Simulation summary

| Crystal | Case | Method | Remark | Thermodynamic charge-state transition energy (+1/0) measured from the valence band top of amorphous In2O3 [eV] |
|---|---|---|---|---|
| V_O with 2 N substituting for 2 adjacent O, near the amorphous HfO2/amorphous In2O3 interface | 0.6 Å into the amorphous In2O3 from interface 1 | r2SCAN meta-GGA | one site in one model; one charge is only metastable; the glass itself may hold the carrier; includes a wider rearrangement of the stack; the same calculation in HSE06 missed its lab check | 1.90 |